Simulation summary

- SrAl2S4 (strontium thioaluminate) (I422), under biaxial strain of -0.8% in the (110) plane: DFT (r2SCAN) lattice strain Δd/d0 of the (110) planes 0.555 %
- LuMgNO (P4/mmm), under biaxial strain of +2% in the (110) plane: DFT (r2SCAN) lattice strain Δd/d0 of the (110) planes -0.997 %
- CuInTe2 (copper indium telluride) (I-42d), under biaxial strain of -1% in the (110) plane: hybrid DFT (HSE06) lattice strain Δd/d0 of the (110) planes 0.755 %
- InLuScZn (I4/mmm), under biaxial strain of +3% in the (110) plane: DFT (r2SCAN) lattice strain Δd/d0 of the (110) planes -3.239 %
- MgS (magnesium sulphide) (P42/mnm), under biaxial strain of +1% in the (110) plane: DFT (r2SCAN) lattice strain Δd/d0 of the (110) planes -0.993 %
- AgInTe2 (silver indium telluride) (I-42m), under biaxial strain of -0.5% in the (110) plane: DFT (r2SCAN) lattice strain Δd/d0 of the (110) planes 0.076 %
- Ag2YZn2 (I4/mmm), under biaxial strain of -2.4% in the (110) plane: DFT (r2SCAN) lattice strain Δd/d0 of the (110) planes 2.226 %
- ZrIr2Zn (P4/mmm), +1.5% biaxial strain in the (110) plane: DFT (r2SCAN) lattice strain Δd/d0 of the (110) planes -1.058 %
- Cd2SSe (P-4m2), under biaxial strain of +4.5% in the (110) plane: DFT (r2SCAN) lattice strain Δd/d0 of the (110) planes -7.094 %
- HP3-silicon disulfide, under biaxial strain of -1.6% in the (110) plane: DFT (r2SCAN) lattice strain Δd/d0 of the (110) planes 1.454 %
- RuCoNiAl3 (P4mm), +1% biaxial strain in the (110) plane: DFT (r2SCAN) lattice strain Δd/d0 of the (110) planes -0.556 %
- CaGe2PtSi (I4mm), under biaxial strain of +1.2% in the (110) plane: DFT (r2SCAN) lattice strain Δd/d0 of the (110) planes -1.341 %
- rutile SnO2 (P42/mnm), +1.2% biaxial strain in the (110) plane: DFT (r2SCAN) lattice strain Δd/d0 of the (110) planes -0.452 %
- KAgC2 (P4/mmm), -1.5% biaxial strain in the (110) plane: hybrid DFT (HSE06) lattice strain Δd/d0 of the (110) planes 0.421 %
- CoFe2Ni2Pt (P4mm), under biaxial strain of -0.8% in the (110) plane: DFT (r2SCAN) lattice strain Δd/d0 of the (110) planes 1.212 %
- FMg2N (I41/amd), under biaxial strain of -1% in the (110) plane: DFT (PBEsol) lattice strain Δd/d0 of the (110) planes 0.393 %